DFT results

According to r²SCAN, the 13 O atoms (those within 4 Å of the defect) at an O vacancy (charge 0; the missing O was bonded to 4 In; nearest metals In at 1.7 Å, In at 2.3 Å, In at 2.6 Å, In at 2.7 Å and Ga at 3.4 Å) in amorphous In-Ga-Zn-O (In:Ga:Zn = 10:1:1) (remark: not checked against measurements; a learned potential made the glass; it may ionize in a larger cell) has an initial-state contribution to the mean oxygen 1s binding-energy shift from the same atoms in the absence of the defect of 0.07 eV.
At the r²SCAN level, the 18 O atoms (those within 4 Å of the defect) at an O vacancy holding two H (charge 0; as two H on metals; the missing O was bonded to 2 In, 1 Ga and 1 Zn; nearest metals Ga at 2.1 Å, In at 2.2 Å, Zn at 2.3 Å, In at 2.5 Å and Zn at 3.2 Å) in amorphous InGaZnO4 (remark: not checked against measurements; a learned potential made the glass) shows an initial-state contribution to the mean oxygen 1s binding-energy shift from the same atoms in the absence of the defect of 0.00 eV.